Simulation summary

1. the gas-phase dissociative ionization e⁻ + SiMe2(tBu) → SiMe(tBu)⁺ + CH3 + 2 e⁻: CCSD(T)//ωB97X-D3(BJ) (remark: not checked against measurements) thermochemical reaction threshold ΔE(0 K) 10.22 eV
2. amorphous Al2O3 with 7.2 OH/nm², reaction O-H* + AlMe2(OiPr) → O-AlMe2* + iPrOH (AlMe2(OiPr) = isopropoxodimethylaluminium) at a full inhibitor layer of (dimethylamino)trimethylsilane (bound by SiMe3(NMe2) + H* → SiC3H9* + C2H7N; 2.7 per nm²), less one molecule per cell,, simulation cell cross-section 1.11 nm²: HSE06-D3(BJ)//r2SCAN+rVV10 (remark: not checked against measurements; one patch of a glass that a learned potential made; the slab has a lower form) apparent barrier (transition state vs. separated reactants) -2.36 eV, reaction barrier from the adsorbed state 0.05 eV, ΔETS = ETS(with inhibitor) − ETS(without inhibitor), best site on each surface 0.05 eV, reaction energy from the separated reactants to the adsorbed products -2.40 eV, ΔEr for non-interacting reactants going to non-interacting products -1.72 eV
3. a-InGaZnO4 obtained at a quenching rate of 270 K ps⁻¹, O atom (bonded to 1 In, 1 Ga and 1 Zn; 2.62 Å from the defect) at an O vacancy (charge 0; the missing O was bonded to 2 In, 1 Ga and 1 Zn; nearest metals Ga at 1.6 Å, In at 1.9 Å, Zn at 2.0 Å, In at 2.3 Å and In at 3.6 Å): LAK on r2SCAN geometries (remark: such values missed their lab check; a learned potential made the glass) ¹⁷O C_Q 4.42 MHz
4. NbCl3 adsorbed on Si-terminated NbSi2(10-12): rev-vdW-DF2 (remark: this method missed its lab check on binding energies; the surface itself rearranges) harmonic Gibbs free energy of adsorption at 10 Pa and 200 °C -2.83 eV, harmonic Gibbs free energy of adsorption at 10 Pa and 300 °C -2.53 eV, harmonic Gibbs free energy of adsorption at 10 Pa and 400 °C -2.23 eV